According to DFT-HSE06, Cd substituting for Hg (site 2 of 3) in Hg3Zn2Se5 (Cm) (1 in 9) (remark: doubtful: it includes the strain energy of another functional's geometry) has a substitution energy of -0.93 eV.